Calculated properties

thermal Ru ALD on Ru(0001) using CpRu(CO)2Me and HCHO (doses: 10 Pa for 2 s then 100 Pa for 10 s, with 5 s purges) was studied in a mean-field microkinetic model on r²SCAN+rVV10//rev-vdW-DF2 (worse than guessing on published processes) (remark: this model missed its lab check; the model has no sink for the precursor's carbon, so any that stays limits growth; no growth of Ru, with solid C favoured; that may be false, as this functional puts deposition too far uphill; not yet steady), where its net Ru growth per cycle at 100 °C equals 0.013 atoms/nm².